{"compound": "Sn2CaS3", "space_group": "P-3m1, trigonal", "method": "LDA", "calculated bandgap energy [eV]": 0.24}
{"compound": "AuSr2", "space_group": "Fm-3m, cubic", "method": "r²SCAN", "calculated bandgap energy [eV]": 0.00}
{"compound": "BaPtGaSnGe", "space_group": "Amm2", "system": "2 + 2 superlattice", "method": "HSE06", "calculated bandgap energy [eV]": 0.00}
{"compound": "Al2Co2Ti", "space_group": "R3m, rhombohedral", "method": "TM", "calculated bandgap energy [eV]": 0.00}